| formula | symmetry | case | functional | remark | result |
|---|---|---|---|---|---|
| Ti$_{4}$CoCu$_{8}$Al$_{3}$ | P4/mmm, no. 123 | biaxial ε$_{∥}$ = -1.6%, (001) plane | HSE06 | doubtful: the cells may be in different spin or electronic states, so their differences needn't come from the stated change | electronic DOS in a window of about ±0.4 eV centered on the Fermi energy 0.387 states/eV per atom; degree of spin polarisation around E$_{F}$ 6.72 %; largest single-site spin moment (m$_{max}$) 2.221 μB |
| Yb$_{3}$Ag$_{2}$HgGe$_{3}$ | Amm2, no. 38 | - | PBEsol | doubtful: the average over energy may be far from the value at the Fermi level itself, and can even change the other way | electronic DOS in a window of about ±0.4 eV centered on the Fermi energy 4.426 states/eV per atom |
| Ni$_{4}$S | P$\bar{4}$2$_{1}$c, no. 114 | - | r2SCAN | - | electronic DOS in a window of about ±0.4 eV centered on the Fermi energy 0.961 states/eV per atom |
| HfZr$_{2}$CrC$_{4}$ | P1, no. 1 | P1-ordered | HSE06 | - | electronic DOS in a window of about ±0.4 eV centered on the Fermi energy 0.187 states/eV per atom; degree of spin polarisation around E$_{F}$ 46.57 %; largest single-site spin moment (m$_{max}$) 2.520 μB |
| Y$_{2}$LuZn$_{6}$Al$_{6}$ | Fmmm, no. 69 | - | PBEsol | - | electronic DOS in a window of about ±0.4 eV centered on the Fermi energy 0.271 states/eV per atom; Hill-averaged shear modulus G$_{H}$ 56.17 GPa; polycrystalline Young's modulus (Hill) 139.5 GPa; VRH Poisson's ratio 0.242; longitudinal wave speed c$_{L}$ in a polycrystal 5.389 km/s; polycrystalline shear wave velocity 3.144 km/s |
| BaSrHgGe | F$\bar{4}$3m, no. 216 | - | PBEsol | - | electronic DOS in a window of about ±0.4 eV centered on the Fermi energy 0.238 states/eV per atom |
| V2Pd | Cmmm | - | r²SCAN+rVV10 | - | electronic DOS in a window of about ±0.4 eV centered on the Fermi energy 1.179 states/eV per atom |
| Ti$_{3}$CrSe$_{8}$ | P$\bar{3}$m1, no. 164 | - | r²SCAN+rVV10 | - | electronic DOS in a window of about ±0.4 eV centered on the Fermi energy 0.278 states/eV per atom; degree of spin polarisation around E$_{F}$ 33.54 %; largest single-site spin moment (m$_{max}$) 2.903 μB |
| MgScCuZn | P4$_{2}$/mmc, no. 131 | - | SCAN+rVV10 | - | electronic DOS in a window of about ±0.4 eV centered on the Fermi energy 0.620 states/eV per atom |
| GaB$_{5}$P$_{6}$ | P3m1, no. 156 | - | LDA | - | electronic DOS in a window of about ±0.4 eV centered on the Fermi energy 0.094 states/eV per atom |
| Ti$_{6}$Nb$_{3}$FeRu$_{2}$ | Cmmm, no. 65 | -1.5% axial strain in the [100] direction | HISS | - | electronic DOS in a window of about ±0.4 eV centered on the Fermi energy 0.565 states/eV per atom |
| La$_{2}$NiSb | Pnma, no. 62 | - | PBEsol | - | electronic DOS in a window of about ±0.4 eV centered on the Fermi energy 0.831 states/eV per atom; Hill-averaged shear modulus G$_{H}$ 27.28 GPa; polycrystalline Young's modulus (Hill) 71.19 GPa; VRH Poisson's ratio 0.305; longitudinal wave speed c$_{L}$ in a polycrystal 3.681 km/s; polycrystalline shear wave velocity 1.950 km/s |